[rev-vdW-DF2] clean β-Ga2O3(010) slab, ordered monolayer of the sulfonic acid C10H5F17O3S (R-SO3H → RSO3* + H*, R = 1H,1H,2H,2H-perfluorodecyl, H* on a surface anion) (remark: this kind of calculation missed its lab check): preferred areal density based on per-molecule energy (1.46 versus 2.91) = 1.46 molecules/nm²
[HSE06] monoclinic HfO2, zirconium–scandium complex (Zr_Hf–Sc_Hf), charge 0, spin 1/2, about C1 symmetry, nucleus: Hf with 7 O at 2.03 to 2.21 Å, 2.14 Å from the atom with the most spin: site spin magnetisation (Voronoi-cell integration) = -0.013 electrons, atomic s spin population ρ_s (PAW sphere) = -0.001 electrons, net p-electron spin within the atom's projector augmented-wave sphere = -0.001 electrons, d-projected spin magnetization within the atom's PAW sphere = -0.014 electrons
[ωB97M-V//r²SCAN+rVV10] fluorinated (111) facet of bixbyite In2O3 carrying 3.4 F per square nanometre, ligand transfer F* + AlCl(CH3)2 → Cl* + AlF(CH3)2, which hands Cl to a top In atom (originally bonded to 3 O and 3 F), 1.78 nm² supercell (remark: not checked against measurements): energy of the deepest well located, relative to the separated reactants = -2.99 eV, reaction energy from the most strongly bound state found to the separated products = 2.34 eV
[optB88-vdW//rev-vdW-DF2] the reaction Si2H6* → SiH3SiH2* + H* on Ni/Si-terminated NiSi(111) precovered with 1.9 (EtCp) per nm², 1.54 nm² cell (remark: not checked against measurements): reaction energy E_rxn, non-interacting separate adsorbates = -1.26 eV
[HSE06 ΔSCF on r²SCAN geometries] amorphous In-Zn oxide (In:Zn = 1:2), Zn atom (neighbours O at 1.94, 1.95 and 1.96 Å; H at 1.78 Å; nearest metal Zn at 3.12 Å; 1.78 Å from the defect) at an O vacancy with two H 4.1 and 4.2 Å away (charge 0; as two H on metals; the missing O was bonded to 4 In; the metals nearest to the vacant site are In at 2.3 Å, In at 2.6 Å, In at 2.6 Å, In at 2.8 Å and Zn at 3.0 Å) (remark: not checked against measurements; a learned potential made the glass): Zn 2p chemical shift in binding energy, referenced to the average of all Zn sites in the defect-free film = 0.10 eV
[r2SCAN] Pd2Si (space group P-62m), interstitial boron, lowest-energy site, B coordinated by 2 Si and 3 Pd, referenced to α-rhombohedral B (remark: not checked against measurements): E_sol (no ZPE) = 1.00 eV
[rev-vdW-DF2] the reaction SiH3CH3* → SiH2CH3* + H* on Si-terminated NbSi2(10-12) precovered with 6.5 Br per nm², 1.53 nm² cell (remark: this method missed its lab check on clean surfaces' barriers; the surface itself rearranges; an adsorbed state may be short-lived): reaction barrier measured from the adsorbed reactant = 0.65 eV
[r²SCAN+rVV10] unsupported ultrathin film of alpha-phase Al2O3 (corundum, R-3c) consisting of 8 cation layers parallel to (01-12), indexing cell: 4.8 × 4.8 × 13.0 Å, surface substitution: 3 O by 2 N, substitutions per face: 1 per 24 Å² cell (remark: not checked against measurements; the k-mesh can miss a band edge): E_vac − E_VBM averaged over both surfaces = 6.13 eV, mean electron affinity of the two faces = 2.85 eV, calculated bandgap energy (counting any surface states) = 3.28 eV
[r²SCAN on HSE06 geometries] hafnon (HfSiO4), silicon–silicon complex (Si_Hf–Si_Hf), charge +3, spin 3/2, about C1 symmetry, nucleus: Si with 4 O at 1.60 to 1.67 Å, part of the defect, 4.03 Å from the atom with the most spin: site spin magnetisation (Voronoi-cell integration) = 0.000 electrons
[optB86b-vdW] a bilayer of GaSe-type Ga2SSe (Se-Ga-Ga-S from the bottom) on PtSe2 sliding from AbC AbbA to AbC BccB stacking, sites lettered from the bottom, anions in capitals, strained to a common lattice (remark: not checked against measurements; sensitive to the choice of valence shells): interlayer binding energy (in AbC AbbA stacking) = 20.29 meV/Å², ΔE_s per unit cell, starting from AbC AbbA stacking = 17.25 meV per unit cell, sliding barrier per area out of AbC AbbA stacking = 1.458 meV/Å², per-cell sliding energy barrier out of AbC BccB stacking = 15.01 meV per unit cell, peak interlayer shear stress (out of AbC AbbA stacking) = 359 MPa
[r2SCAN] a-Ga-Zn-O (cation ratio Ga:Zn = 2:1), Ga atom (neighbours O at 1.85, 1.91, 1.96 and 2.14 Å; nearest metal Ga at 2.79 Å; 1.73 Å from the defect) with the most spin in its sphere at an O vacancy (charge +1; the missing O was bonded to 2 Ga and 1 Zn; nearest metals Ga at 1.7 Å, Zn at 2.3 Å, Ga at 3.1 Å, Ga at 3.3 Å and Ga at 3.4 Å) (remark: a learned potential made the glass; it may ionize in a larger cell; this form is never the stable one in HSE06): s contribution to the local spin moment in the PAW sphere = 0.144 electrons, α minus β p-electron population in the atom's PAW sphere = 0.095 electrons, local d spin magnetization in the PAW sphere = 0.006 electrons
[transition-state theory on PBEsol] a single Nb adatom at a close-packed step of Ta(110) (remark: the same calculation in r2SCAN+rVV10 missed its lab check on barriers): adatom jump rate per path on the terrace at 25 °C = 300000 s⁻¹, adatom jump rate per path on the terrace at 100 °C = 7.1e+06 s⁻¹, adatom jump rate per path on the terrace at 250 °C = 2.6e+08 s⁻¹, adatom jump rate per path on the terrace at 400 °C = 1.9e+09 s⁻¹
[rev-vdW-DF2] uncovered (110) surface of TiO2 with the rutile structure, ordered monolayer of the carboxylic acid C12H25NO2 (R-COOH → RCOO* + H*, R = 11-aminoundecyl, H* on a surface anion), 2.61 × 10¹⁴ molecules/cm², 1 per cell (remark: sensitive to the slab's thickness): number of tail bonds in the gauche conformation = 0 per cell, number of adsorbate–surface bonds averaged over the molecules = 2 per molecule, average adsorbate–substrate bond length d(O–Ti) = 2.08 Å
[CCSD(T)//ωB97X-D3(BJ)] gas-phase dissociation SnMe2(CF3) → SnMe(CF3) + CH3 (remark: not checked against measurements): energy required to break the bond at T = 0 K = 1.57 eV
[r2SCAN] quartz (SiO2) (space group P3_221), magnesium–fluorine complex (Mg_Si–F_O), spin-polarized, total moment 1 μB at charge state +2 and 0 μB at charge state +1 (remark: it has rearranged away from the named sites; the spin is unsure; one charge would lose its carrier to a band; such energies were too low in their lab check): vertical optical emission energy, conduction band to defect, charge +2 before capture = 5.40 eV, vertical excitation energy from the VBM to the defect level, initial charge state +2 = 1.21 eV
[RPBE//rev-vdW-DF2] reaction Ir(CH2CHCHCH2)(Cp)* → Ir(cyclo[CCHCHCHCH])(CH2CHCHCH2)* + H* on Ir(111) precovered with 1.9 (Cp) per nm², supercell area of 1.61 nm² (remark: the layer has a lower arrangement that the search missed; it binds differently on the clean surface): transition-state energy relative to that on the clean surface, both referenced to the gas phase = 0.27 eV
[HSE06] ordered Hf0.5Zr0.5O2 (space group Pc), tungsten–lanthanum complex (W_Hf–La_Zr), polar orthorhombic phase, Hf and Zr in alternate (001) planes, charge -1, spin 1, about C1 symmetry, nucleus: Zr with 7 O at 2.04 to 2.25 Å, 3.43 Å from the atom with the most spin: site spin magnetisation (Voronoi-cell integration) = 0.005 electrons, atomic s spin population ρ_s (PAW sphere) = 0.002 electrons, d-projected spin magnetization within the atom's PAW sphere = 0.003 electrons
[RPBE//rev-vdW-DF2] reaction SiH2Cl2* → SiHCl2* + H* on Si-terminated PtSi(011) (axes b < a < c) precovered with 3.8 CH2CHCH2 per nm², supercell area of 1.58 nm² (remark: not checked against measurements): reaction energy E_rxn, non-interacting separate adsorbates = -0.59 eV
[ωB97M-V/SMD//B3LYP-D4 with 12 explicit outer waters] aqueous-phase [Ca(C2H3O2)(OH)(H2O)4], capped octahedral, singlet, ligand bound by 2 carboxyl O; ligand, in any protonation state: acetate: total intrinsic atomic orbital (IAO) charge on the outer waters = -0.10 e
[PBEsol on rescaled r²SCAN geometries] NbAl3 (space group I4/mmm), nitrogen interstitial migration (remark: not checked against measurements): migration energy E_m within the (001) plane excluding ZPE = 1.31 eV, diffusion barrier in the (001) plane with r2SCAN zero-point correction = 1.30 eV
[r2SCAN] Hf0.5Zr0.5O2 (polar orthorhombic Pca2₁) doped with Sr on 6.25% of the cation sublattice and charge-balanced by vacancies on 3.12% of O sites, (001) film, equibiaxial strain +2%, one SQS realization, cell contents Hf15Zr15Sr2O62 (remark: not checked against measurements): mean static relative permittivity at constant strain = 27.1, static dielectric constant perpendicular to the film plane at constant strain = 28.7, average high-frequency dielectric constant ε_∞ = 4.72, static dielectric tensor component ε_11 at fixed strain, with 1 along the long axis a = 23.6, static relative permittivity ε_r along the b axis at constant strain = 29.0, static relative permittivity ε_r along the polar c-axis at constant strain = 28.7
[HSE06] c-Si, gallium–gold complex (Ga_Si–Au_Si), charge 0, spin 1, about C3v symmetry, nucleus: Si with 4 Si at 2.36 to 2.37 Å, 5.82 Å from the atom with the most spin, mean of 3 alike (remark: the ground state is unsure): site spin magnetisation (Voronoi-cell integration) = 0.020 electrons, atomic s spin population ρ_s (PAW sphere) = 0.001 electrons, net p-electron spin within the atom's projector augmented-wave sphere = 0.008 electrons, d-projected spin magnetization within the atom's PAW sphere = 0.001 electrons
[ωB97M-V/C-PCM//B3LYP-D4] Si-H cleavage by OH⁻(aq) in Si(SiH3)2(OH)-H (cluster model for Si), plus 3 explicit H2O, etchant conc. 1 M, proceeding associatively on a path other than the lowest found (remark: this method missed its lab check; rough, as a constrained structure stands in for a saddle): activation free energy at 25 °C (largest rise from the reactants or any earlier minimum) = 48.3 kJ/mol
[PBEsol on HSE06 geometries] h-BN (space group P6_3/mmc), carbon–aluminum complex (C_B–Al_B), q = 0, S = 1/2, approximately C1 symmetry, experimental lattice: total aluminum spin population = 0.03 electrons, total boron spin population = 0.35 electrons, total carbon spin population = 0.43 electrons, total nitrogen spin population = 0.19 electrons
[r2SCAN] 2H-WSe2, nitrogen–nitrogen complex (N_Se–N_Se), 2H polytype, at the measured lattice, charge 0, Cs symmetry, local vibrational mode: the 5th highest of 8: ν_harm = 547 cm⁻¹, ω_harm (¹⁴N → ¹⁵N at both defect N sites) = 529 cm⁻¹
[LAK with a full core hole on r²SCAN geometries] a-In-Ga-O (cation ratio In:Ga = 2:1), O atom (neighbours Ga at 1.89 Å (which has 4 O), In at 2.25 Å (6 O), In at 2.26 Å (6 O), In at 2.36 Å (6 O)), undefected host, quenched structure no. 8, broadening width 1 eV, energies corrected to reproduce the experimental peak in ZnO (remark: not checked against measurements; a learned potential made the glass): σ_peak (O K-edge absorption, 1st of 3 peaks) = 1.18 Mb, O K-edge XAS peak cross-section (peak 2 of 3) = 0.89 Mb, absolute height of the 3rd of 3 oxygen K-edge absorption peaks = 0.93 Mb
[HSE06] ZB GaAs, platinum atom occupying a gallium lattice site, charge +1, spin 1, about Cs symmetry, nucleus: Ga with 4 As at 2.44 to 2.47 Å, 4.04 Å from the atom with the most spin, mean of 3 alike (remark: the ground state is unsure; sensitive to the k-mesh; rough, as it's sensitive to the k-mesh; the isotropic part lacks core polarization): gallium-69 hyperfine parameter along the principal axis of weakest coupling = 30.3 MHz, middle principal value of A(⁶⁹Ga) by magnitude = 31.0 MHz, largest-magnitude principal value of the ⁶⁹Ga hyperfine tensor = 41.4 MHz
[rev-vdW-DF2] the transition state for diffusion of C into the Al-terminated NiAl(100) surface, 1.5 C atoms/nm², between its most stable site up to 2.15 Å deep and that 2.15 to 4.3 Å deep: C vib. freq. (fixed host, lower of 2 modes ⊥ to path) = 546 cm⁻¹, higher of the two C vibrational frequencies perpendicular to the path (host atoms fixed) = 752 cm⁻¹
[rev-vdW-DF2] reaction Sc(Me-amd)3* → Sc(Me-amd)2* + Me-amd* on Al/Sc-terminated Al3Sc(111) precovered with 2.0 Me-amd per nm², 2.03 nm² cell, Me-amd: N,N'-dimethylacetamidinate (remark: this method missed its lab check on clean surfaces' barriers; the layer rearranges into a higher form than its reference, and a lower one may exist; it binds differently on the clean surface): transition-state energy relative to that on the clean surface, both referenced to the gas phase = 2.65 eV
[r²SCAN ΔSCF on r²SCAN+rVV10 geometries] (0001)-oriented AlN with three-quarters of a monolayer of fluorine atoms, referenced to the topmost aluminum layer, surface Al atom (bonded to 3 N, and to C of the adsorbate; 1.9 Å below the adsorbate-free surface's top heavy atom) beside intact adsorbed SiMe3(NMe2), areal coverage of 1.00 per square nanometer (remark: its lab check passed, but had no case like this; the slab has an unscreened polarization field; the slab's own field lowers the top's lines by roughly 0.55 eV against the substrate's; a bond of the surface opens): E_B(Al 2p3/2) − E_B(substrate Al 2p3/2) = 0.31 eV, initial-state component of the Al 2p3/2 binding energy shift with respect to the substrate line = 0.25 eV
[r²SCAN with semicore states] a-In-Ga-O (cation ratio In:Ga = 1:5), In atom (bonded to 6 O at 2.11 to 2.43 Å), pristine, quenched model 6 (remark: such values missed their lab check, which had only other elements; a learned potential made the glass): ¹¹⁵In nuclear quadrupole coupling constant (C_Q) = -185 MHz
[RPBE//rev-vdW-DF2] H transfer from adsorbed CH3OH to the Mo/Si-terminated tetragonal MoSi2(110) surface to give CH2OH* and H* (remark: the barrier may be too low, as DFT didn't follow the whole path): reaction barrier measured from the adsorbed reactant = 1.33 eV, apparent activation barrier, referenced to the gas-phase reactant = 1.05 eV